Simulation summary

Compound	Symmetry	System	Method	Surface energy γ [J m-2]
D022 NbAl3	I4/mmm	(0 0 1) face	r²SCAN+rVV10	2.46